First-principles data

| compound | case | method | remark | result |
|---|---|---|---|---|
| Si interstitial defect near the interface between SiO2 and the underlying Si3N4 | 6.6 Å into the amorphous Si3N4 from interface 2, bonded to 4 N at charge +4, bonded to 1 H + 2 N + 1 Si at charge -2 | HSE06 | one site in one model; the defect moves or rebonds away from this site; this method missed its lab check | isotropic Si-29 hyperfine coupling of the atom with the most spin (charge state +1) -723.6 MHz |
| *Ta(C2H4)Br4 → *TaBr4 + *C2H4 on the Al-terminated (110) facet of Al3Ta | - | harmonic transition-state theory on RPBE//rev-vdW-DF2 | - | log10 of the forward rate constant in s⁻¹ (200 °C) 7.6; log10 of the forward rate constant in s⁻¹ (300 °C) 8.6; log10 of the forward rate constant in s⁻¹ (400 °C) 9.4; log10 of the backward rate constant in s⁻¹ (300 °C, per site at unit coverages) 1.2 |
| the reaction AlH(N(CH3)3)* → Al(N(CH3)3)* + H* on Al/Sc-terminated Al3Sc(111) | - | r2SCAN+rVV10//rev-vdW-DF2 | this method puts whole depositions too far uphill | reaction energy (each species adsorbed separately) -0.46 eV |
| reaction Ru(cymene)(tmm)* → Ru(cyclo[C(CH(CH3)2)CHCHC(CH2)CHCH])(tmm)* + H* on Ru(0001) precovered with 10.1 H per nm² | 1.59 nm² cell, cymene: p-cymene, tmm: trimethylenemethane | harmonic transition-state theory on optB88-vdW//rev-vdW-DF2 | the same calculation in rev-vdW-DF2 missed its lab check on clean surfaces' barriers; the search may have missed a lower arrangement of the layer; any barrier to entering the layer is left out; may be too fast, as any rise to the separated fragments isn't counted | log10 of the reaction probability per collision from the gas (300 °C, if the layer doesn't block it) 0.0 |
| amorphous SiO2 with 4.1 OH per nm² | reaction O-H* + Hf(NMe2)4 → O-Hf(NMe2)3* + HNMe2 (Hf(NMe2)4 = tetrakis(dimethylamido)hafnium) at a full inhibitor layer of benzotriazole (bound by benzotriazole + OH* → C6H4N3* + H2O; 2.1 per nm²), 1.45 nm² cell, gas at 10 Pa | transition-state theory on HSE06-D3(BJ)//r2SCAN+rVV10 | not checked against measurements; one patch of a glass that a learned potential made; the slab has a lower form; with estimated vibrations | Arrhenius activation energy of the reaction from the adsorbed state (250 °C) 0.67 eV; log10 of the rate constant of the reaction from the adsorbed state in s⁻¹ (250 °C) 4.1; log10 of the reverse rate constant in s⁻¹ (250 °C) -3.7; Arrhenius activation energy of desorption of the gaseous product (250 °C) 0.46 eV; log10 of the rate constant of desorption of the gaseous product in s⁻¹ (250 °C) 11.7; log10 of the reaction probability per collision (250 °C) -7.0 |
| MIM structure with a monoclinic HfO2(010) dielectric, TiN(001) electrodes and 7.5 × 10¹⁴ cm⁻² of excess O | Al on Hf's site (3.4 Å into the monoclinic HfO2(010) from the electrode's outer plane; nearest its centre are Al at 0.0 Å, O at 1.8 Å and O at 1.8 Å) in a stack | PBEsol on r2SCAN geometries | atoms' shifts narrowly missed their lab check; one small model of the interface | initial-state Hf 4f binding-energy shift caused by the defect (one atom 3.4 Å from the defect's centre) -0.12 eV; initial-state Hf 4f binding-energy shift caused by the defect (one atom 3.5 Å from the defect's centre) -0.02 eV; initial-state Ti 2p binding-energy shift caused by the defect (one atom 3.5 Å from the defect's centre) -0.01 eV |
| free pair of neutral potassium and ruthenium atoms | lowest state found, E(AB) − E(A) − E(B) | scalar-relativistic ωB97M-V | not checked against measurements | interaction energy (1.2 Å apart) 47.14 eV; interaction energy (1.3 Å apart) 30.64 eV; interaction energy (1.4 Å apart) 19.48 eV; interaction energy (1.5 Å apart) 12.01 eV; interaction energy (1.6 Å apart) 7.180 eV; interaction energy (1.8 Å apart) 2.318 eV |
| fully H-covered Si(111) surface (one terminal H per first-layer Si) | band of the Si-Si stretch of Si bonded to three C and Si (mixed with the motion of the slab's own bonds; one mode per cell) at the reacting site after the step Si-H* + SiMe3(NMe2) → Si-SiMe3* + HNMe2, simulation cell of 1.2 nm² | rev-vdW-DF2 | not checked against measurements; the product may have lower forms; less sure, as it couples to atoms that were held | infrared intensity (per cell, field normal to the surface) 0.5 km/mol |